fluorinated (001) surface of monoclinic HfO2 with a bridging F coverage of 7.6 nm⁻², F atom (bonded to C, and to Hf of the surface) of intact adsorbed CHF3, coverage 0.95 per nm² by r2SCAN ΔSCF on r2SCAN+rVV10 geometries (remark: its lab check passed, but had no case like this; one of several forms of this termination; the surface is metastable, as it has a lower form) => F 1s binding energy (referenced to the vacuum level of the adsorbate-free surface, calibrated to one measured line) 693.90 eV
amorphous Al2O3/amorphous InGaZnO4 heterostructure, added F atom (bonded to 1 Zn at 2.02 Å and 1 In at 2.12 Å with an angle of 100°; 6.0 Å into the amorphous InGaZnO4 from the interface) at an O vacancy with added F (charge +1; 6.0 Å into the amorphous InGaZnO4 from the interface) in a stack by PBEsol ΔSCF on HSE06 geometries (remark: atoms' shifts narrowly missed their lab check; one small model of the interface; includes a wider rearrangement of the stack) => XPS binding energy of F 1s from the valence-band edge of amorphous InGaZnO4, with single-line calibration to experiment 683.45 eV
ZnO(10-10) (wurtzite), fluorinated, 11.9 F per square nanometre, surface F atom (bonded to Zn, and to Al of the adsorbate; 0.1 Å above the adsorbate-free surface's top heavy atom) beside reacted AlCl3 (split into AlCl2 (on F and O) and Cl (on Zn)), coverage 0.75 per nm² by PBEsol ΔSCF on r2SCAN+rVV10 geometries (remark: its lab check passed, but had no case like this; the surface is metastable, as it has a lower form; other products may be lower) => F 1s binding energy (referenced to the vacuum level of the adsorbate-free surface, calibrated to one measured line) 692.20 eV
clean Mo(110), F atom (bonded to Si, and to Mo of the surface) of intact adsorbed SiF2, coverage 0.89 per nm² by r2SCAN ΔSCF on r2SCAN+rVV10 geometries (remark: its lab check passed, but had no case like this) => binding energy of the F 1s photoemission line (zero at the Fermi level, calibrated using one measured line) 685.29 eV
bare α-Al2O3(1-102), F atom (bonded to Al of the surface; accepting an H bond from O) of reacted HF (split into F (on Al) and H (on O)), coverage 0.82 per nm² by PBEsol ΔSCF on r2SCAN+rVV10 geometries (remark: its lab check passed, but had no case like this; other products may be lower) => F 1s binding energy (referenced to the vacuum level of the adsorbate-free surface, calibrated to one measured line) 689.76 eV
clean hexagonal La2O3(0001), F atom (in F4S; bonded to S, and to La of the surface; F-S 1.58 Å, F-surface La 3.00 Å) of reacted SF6 (split into F4S (on La) and 2 × F (on La)), coverage 0.83 per nm² by r2SCAN ΔSCF on r2SCAN+rVV10 geometries (remark: its lab check passed, but had no case like this; other products may be lower; a little less sure, as it converged slowly) => F 1s binding energy (referenced to the vacuum level of the adsorbate-free surface, calibrated to one measured line) 693.09 eV
fluorinated rutile SnO2(110), with 4.7 terminal F and 4.7 bridging F per nm², surface F atom (bonded to Sn, and to Mo of the adsorbate; level with the adsorbate-free surface's top heavy atom) beside reacted MoO2Cl2 (turned into Cl2FMoO2 (with F from the slab, on F and Sn)), coverage 0.78 per nm² by PBEsol ΔSCF on r2SCAN+rVV10 geometries (remark: its lab check passed, but had no case like this; other products may be lower) => F 1s binding energy (referenced to the vacuum level of the adsorbate-free surface, calibrated to one measured line) 691.49 eV
HfO2/nitrided SiO2/Si(001), added F atom (bonded to 1 Si at 1.59 Å; 0.8 Å into the amorphous SiO2 from the Si/SiO2 interface at the channel's upper face) at a Si dangling bond (backed by two Si and one O) with added F (charge 0; 0.2 Å into the amorphous SiO2 from the Si/SiO2 interface at the channel's upper face) in a stack by HSE06 ΔSCF (remark: atoms' shifts narrowly missed their lab check; one small model of the interface) => F 1s BE (vs. Si VBM, calibrated to one measured peak) 685.13 eV
MgO(100) (clean surface), F atom (bonded to C, and to Mg of the surface) of intact adsorbed hexafluoroacetylacetone (enol), coverage 0.71 per nm² by PBEsol ΔSCF on r2SCAN+rVV10 geometries (remark: its lab check passed, but had no case like this; at best metastable, as a reacted form is lower; a bond of the surface opens) => F 1s binding energy (referenced to the vacuum level of the adsorbate-free surface, calibrated to one measured line) 692.78 eV
clean Cu(111), F atom (bonded to Nb; F-Nb 1.84 Å) of intact adsorbed NbF5, coverage 1.14 per nm² by RPBE ΔSCF on r2SCAN+rVV10 geometries (remark: its lab check passed, but had no case like this; a charge-transfer final state, so the main line may lie higher) => binding energy of the F 1s photoemission line (zero at the Fermi level, calibrated using one measured line) 685.38 eV
bare bixbyite Y2O3(111), F atom (in C5HF6O2; bonded to C, and to Y of the surface) of reacted hexafluoroacetylacetone (enol) (split into C5HF6O2 (on Y) and H (on O)), coverage 0.52 per nm² by PBEsol ΔSCF on r2SCAN+rVV10 geometries (remark: its lab check passed, but had no case like this; other products may be lower) => F 1s binding energy (referenced to the vacuum level of the adsorbate-free surface, calibrated to one measured line) 693.61 eV
amorphous SiO2 on amorphous InGaZnO4, added F atom (bonded to 1 Ga at 1.97 Å, 1 Zn at 2.14 Å and 1 In at 2.21 Å; 3.0 Å into the amorphous InGaZnO4 from the interface) at an O vacancy with added H and F (charge +2; 2.9 Å into the amorphous InGaZnO4 from the interface) in a stack by PBEsol ΔSCF on HSE06 geometries (remark: atoms' shifts narrowly missed their lab check; one small model of the interface; includes a wider rearrangement of the stack) => XPS binding energy of F 1s from the valence-band edge of amorphous InGaZnO4, with single-line calibration to experiment 684.15 eV
SiO2 on Si0.75Ge0.25(110) strained to Si, added F atom (bonded to 1 Si at 1.59 Å; 2.1 Å into the amorphous SiO2 from the interface) at a Si dangling bond (backed by two O and one Si) with added F (charge 0; 1.7 Å into the amorphous SiO2 from the interface) in a stack by r2SCAN ΔSCF on HSE06 geometries (remark: atoms' shifts narrowly missed their lab check; one small model of the interface) => F 1s core-level energy below the Si0.75Ge0.25 valence band maximum, with one-point calibration to experiment 686.07 eV
bare monoclinic ZrO2(-111), F atom (in CF; bonded to C) of reacted CF2 (split into CF (on O and Zr) and F (on Zr)), coverage 0.75 per nm² by HSE06 ΔSCF on r2SCAN+rVV10 geometries (remark: its lab check passed, but had no case like this; other products may be lower) => F 1s binding energy (referenced to the vacuum level of the adsorbate-free surface, calibrated to one measured line) 692.02 eV
bare AlN(10-10), F atom (bonded to C; one of 4 alike) of intact adsorbed hexafluoroacetylacetone (enol), coverage 1.08 per nm² by PBEsol ΔSCF on r2SCAN+rVV10 geometries (remark: its lab check passed, but had no case like this; at best metastable, as a reacted form is lower) => F 1s binding energy (referenced to the vacuum level of the adsorbate-free surface, calibrated to one measured line) 693.98 eV
p(2×2) asymmetric-dimer phase of clean Si0.5Ge0.5(100), F atom (bonded to Si of the surface; F-surface Si 1.61 Å) of reacted ClF3 (split into Cl (on Ge) and 3 × F (on Si)), coverage 0.82 per nm² by HSE06 ΔSCF on r2SCAN+rVV10 geometries (remark: one random arrangement of the alloy; other products may be lower) => F 1s binding energy (referenced to the vacuum level of the adsorbate-free surface, calibrated to one measured line) 689.72 eV
orthorhombic Hf0.5Zr0.5O2 between W(001) electrodes, added F atom (bonded to 2 Hf at 2.17 to 2.24 Å and 1 W at 2.20 Å; 2.1 Å into the orthorhombic Hf0.5Zr0.5O2 from the electrode's outer plane that the polarization points towards) at F on O's site (2.1 Å into the orthorhombic Hf0.5Zr0.5O2 from the electrode's outer plane that the polarization points towards) in a stack by PBEsol ΔSCF on r2SCAN geometries (remark: atoms' shifts narrowly missed their lab check; one small model of the interface; the oxide's binding energies are probably too high) => F 1s CEBE (zero at E_F, scale calibrated to one measured line) 686.16 eV
bare β-Si3N4(0001), F atom (bonded to Si; the higher in binding energy of 2 such) of intact adsorbed SiF4, coverage 0.67 per nm² by r2SCAN ΔSCF on r2SCAN+rVV10 geometries (remark: its lab check passed, but had no case like this; the surface is metastable, as it has a lower form; partly dissociated, with a bond stretched by over 18%; at best metastable, as a reacted form is lower) => F 1s binding energy (referenced to the vacuum level of the adsorbate-free surface, calibrated to one measured line) 693.37 eV
clean Al(111), F atom (bonded to Mo, and to Al of the surface; one of 3 alike) of intact adsorbed MoF6, coverage 0.91 per nm² by RPBE ΔSCF on r2SCAN+rVV10 geometries (remark: its lab check passed, but had no case like this; at best metastable, as a reacted form is lower) => binding energy of the F 1s photoemission line (zero at the Fermi level, calibrated using one measured line) 685.19 eV
clean bixbyite In2O3(111) surface, F atom (bonded to 3 In of the surface) of reacted F2 (split into 2 × F (on In)), coverage 0.56 per nm² by HSE06 ΔSCF on r2SCAN+rVV10 geometries (remark: its lab check passed, but had no case like this; other products may be lower) => F 1s binding energy (referenced to the vacuum level of the adsorbate-free surface, calibrated to one measured line) 690.44 eV
amorphous Si2N2O with 1.7 NH2, 3.4 OH and 3.4 NH per nm², F atom (in C2HF3O2; bonded to C; one of 3 alike) of reacted CF3COOH (inserted into a surface Si-N bond), coverage 0.85 per nm² by r2SCAN ΔSCF on r2SCAN+rVV10 geometries (remark: its lab check passed, but had no case like this; one small patch, and a learned potential made the glass; the surface is metastable, as it has a lower form; other products may be lower) => F 1s binding energy (referenced to the vacuum level of the adsorbate-free surface, calibrated to one measured line) 693.13 eV
bare GaN(10-10), F atom (bonded to C; F-C 1.37 Å; one of 4 alike) of intact adsorbed hexafluorobutadiene, coverage 1.01 per nm² by HSE06 ΔSCF on r2SCAN+rVV10 geometries (remark: its lab check passed, but had no case like this) => F 1s binding energy (referenced to the vacuum level of the adsorbate-free surface, calibrated to one measured line) 691.09 eV
Si(100)-(2×1), with one Cl on each dimer atom, F atom (in F5Ta; bonded to Ta; F-Ta 1.87 Å; one of 3 alike) of reacted TaF5 (turned into ClF5Ta (with Cl from the slab, on Si)), coverage 0.85 per nm² by r2SCAN ΔSCF on r2SCAN+rVV10 geometries (remark: its lab check passed, but had no case like this; other products may be lower) => F 1s binding energy (referenced to the vacuum level of the adsorbate-free surface, calibrated to one measured line) 690.70 eV
clean Ir(111), F atom (in F5W; bonded to W; F-W 1.89 Å) of the adsorbed product of the step WF6 → WF5* + F*, coverage 0.98 per nm² by PBEsol ΔSCF on r2SCAN+rVV10 geometries (remark: its lab check passed, but had no case like this; the product may have lower forms; a charge-transfer final state, so the main line may lie higher) => binding energy of the F 1s photoemission line (zero at the Fermi level, calibrated using one measured line) 683.29 eV